DFT results

| Compound | System | Theory | Remark | Result |
|---|---|---|---|---|
| O vacancy with 2 N in place of 2 O beside it near the interface of amorphous Al$_2$O$_3$ on amorphous In$_3$GaZn$_2$O$_8$ | 0.4 Å into the a-Al$_2$O$_3$ from interface 1 | HSE | one site in one model; the glass itself may hold the carrier; a broken-symmetry spin state; this method missed its lab check | transition level above valence band of amorphous In3GaZn2O8 (+2/+1) 0.92 eV |
| O vacancy with added H and F near the interface of amorphous HfO$_2$ on amorphous In$_3$GaZn$_2$O$_8$ | 0.5 Å into the a-In$_3$GaZn$_2$O$_8$ from interface 1 | HSE | one site in one model; one charge is only metastable; the glass itself may hold the carrier; this method missed its lab check | transition level above valence band of amorphous In3GaZn2O8 (+2/0) 2.51 eV |